Calculated properties

According to r2SCAN, a freestanding 1.8 nm thick membrane with (10-10) surface orientation, made of Ni2Al3 [P-3m1, #164] (16 atomic layers, both faces Al-terminated) has an optimized spacing between layers 1 and 2, counted from the top surface of 1.074 Å, an optimized spacing between layers 2 and 3, counted from the top surface of 1.179 Å and an optimized spacing between layers 3 and 4, counted from the top surface of 1.124 Å. According to r2SCAN, a free-standing 0.7 nm thick (110) film of Nb [Im-3m] (3 atomic layers, with 6.4 N atoms/nm² adsorbed in an ordered layer on the top face) has an optimized spacing between layers 1 and 2, counted from the top surface of 2.408 Å and an optimized spacing between layers 2 and 3, counted from the top surface of 2.234 Å. According to r2SCAN, a freestanding 0.73 nm thick membrane with (100) surface orientation, made of PtAl [P213, #198] (6 atomic layers, both faces Al/Pt-terminated and cut 0.92 Å above the next Al/Pt layer, with 4.2 H atoms/nm² adsorbed in an ordered layer on the top face) has an optimized spacing between layers 1 and 2, counted from the top surface of 0.778 Å, an optimized spacing between layers 2 and 3, counted from the top surface of 1.619 Å and an optimized spacing between layers 3 and 4, counted from the top surface of 0.831 Å.